First-principles data

| compound | case | method | remark | highest occupied level of the slab (before the step, relative to vacuum) [eV] | lowest unoccupied level of the slab (before the step, relative to vacuum) [eV] |
|---|---|---|---|---|---|
| a-SiO2 with Si-CH3 species at an areal density of 4.1 nm⁻² | etch step (*O)3Si(CH3) + HF(g) + NH3(g) → (*O)2SiF(CH3) + *OH + NH3(g) (HF breaking the Si-O back bond, with NH3 as the proton's relay), four-coordinate Si site, Si-O = 1.61/1.64/1.66 Å and Si-C = 1.84 Å in the initial state, 1.66 Å bond dissociates, 1.45 nm² periodic cell | r2SCAN+rVV10 | one patch of a glass that a learned potential made; one site of one small amorphous model | -7.25 | -1.11 |